DFT results

hydroxylated monoclinic HfO2(-111) surface (2.3 terminal OH/nm², 2.3 bridging OH/nm²), surface Hf atom (bonded to 6 O, and to O of the adsorbate; 1.7 Å below the adsorbate-free surface's top heavy atom; one of 3 alike) beside intact adsorbed dicobalt hexacarbonyl tert-butylacetylene, areal coverage of 0.76 per square nanometer; r2SCAN ΔSCF on r2SCAN+rVV10 geometries (remark: its lab check passed, but had no case like this; less sure, as electrons probably drifted into a level that the hole pulls down; less sure for a transition metal in a compound); XPS chemical shift of Hf 4f7/2 from the substrate component 0.29 eV; Hf 4f7/2 final-state shift vs. the substrate line 0.07 eV